First-principles data

AuPSe (space group Pca21) was studied in r2SCAN + spin-orbit coupling, where its valence-band spin splitting equals 10 meV and its conduction-band spin splitting equals 40 meV.
MnCoZn (space group P3m1) was studied in r2SCAN, where its λ at the reflectance dip equals 520 nm and its reflectivity at the dip equals 49 %.
Within r2SCAN, KNb3O8 (space group Cmcm) is found to have a band gap pressure coefficient of 9.3 meV/GPa, a calculated ∂Eg/∂(ln V) of -0.57 eV, a calculated V(∂Eg^dir/∂V) of 0.26 eV and a bulk modulus of 60.5 GPa.
Within r2SCAN, La2YPt2AgIn3 (space group Amm2) is found to have an optical absorption per unit volume of a small spherical particle in water between 400 and 700 nm of 17 μm²/μm³ and an optical absorption per unit volume of a small spherical particle in water between 700 and 1350 nm of 4.5 μm²/μm³.
Within r2SCAN+rVV10, SrTe (space group P63/mmc) is found to have a minimum strontium–tellurium bond distance d_min of 3.35 Å.
Within r2SCAN, La3RuAl3Sn2 (space group P-62m) is found to have a 11 component of the elastic stiffness tensor in Voigt notation of 96.1 GPa, a 12 component of the elastic stiffness tensor in Voigt notation of 41.2 GPa, a 13 component of the elastic stiffness tensor in Voigt notation of 52.3 GPa, a 33 component of the elastic stiffness tensor in Voigt notation of 145 GPa and a 44 component of the elastic stiffness tensor in Voigt notation of 65.9 GPa.
RbLiUBr6 (space group P-31c) was studied in r2SCAN+U, where its average electron effective mass equals 26.00 m_0.
K6CoSe4 (space group P63mc) was studied in r2SCAN+rVV10 shifted to the HSE06 gap, where its calculated optical absorption onset relative to Eg equals 0.06 eV, its direct absorption onset at α = 10 μm⁻¹ equals 2.97 eV, its direct optical absorption coefficient α at λ = 589 nm equals 0.00 per μm and its theoretical maximum power conversion efficiency of a 0.5 μm thick solar cell from direct absorption equals 8.5 %.